Calculated properties

crystal; case; theory; Bader charge of the C solute [e]; Voronoi volume of the C solute [Å³]
C at the Σ5 (001) twist grain boundary in fcc Ir; most stable site, one solute atom per 0.74 nm²; DFT-r2SCAN; -0.52; 11.1